Al$_2$O$_3$ on the cation-terminated In$_{0.5}$Ga$_{0.5}$As(001) surface, O atom (bonded to 3 Al at 1.75 to 1.98 Å; 2.6 Å from the defect's centre; 5.8 Å into the amorphous Al2O3 from the interface) at an O vacancy (charge 0; 4.5 Å into the amorphous Al2O3 from the interface) in a stack by r2SCAN ΔSCF on HSE06 geometries (remark: atoms' shifts narrowly missed their lab check; one small model of the interface; the alloy is an ordered stand-in) => core-level O 1s binding-energy shift (relative to the same atom without the defect) -0.34 eV
amorphous Al2O3 on amorphous InGaZn4O7, O atom (bonded to 1 H at 0.97 Å and 3 Al at 1.98 to 2.10 Å; bonded to the added H; 1.7 Å into the amorphous Al2O3 from the interface) at an O vacancy with added 2 H (charge +4; 0.1 Å into the amorphous InGaZn4O7 from the interface) in a stack by HSE06 ΔSCF (remark: atoms' shifts narrowly missed their lab check; one small model of the interface; includes a wider rearrangement of the stack; the passivant doesn't stay bonded at the defect; includes this model's interface dipole) => core-level O 1s binding-energy shift (relative to the mean line inside the amorphous InGaZn4O7 without the defect) 3.39 eV
amorphous In-Zn oxide (In:Zn = 1:3), O atom (neighbours Zn at 1.87 Å (which has 3 O), Zn at 2.00 Å (5 O), Zn at 2.01 Å (4 O), In at 2.26 Å (6 O); 3.16 Å from the defect) at an O vacancy (charge 0; the missing O was bonded to 1 In and 3 Zn; nearest metals Zn at 1.7 Å, Zn at 1.8 Å, In at 2.0 Å, Zn at 2.4 Å and In at 3.3 Å) by r2SCAN ΔSCF (remark: not checked against measurements; a learned potential made the glass) => core-level O 1s binding-energy shift (relative to its element's mean in the defect-free film) 0.06 eV
A-type La$_2$O$_3$, lanthanum-site zinc (ZnLa), charge -1, atom: O with 5 La at 2.42 to 2.81 Å, 3.5 Å from the defect by PBEsol ΔSCF on r2SCAN geometries (remark: such values missed their lab check) => core-level O 1s binding-energy shift (relative to the same site in the perfect crystal) -0.33 eV, core-level O 1s binding-energy shift (relative to the mean over O's sites in the perfect crystal) -0.59 eV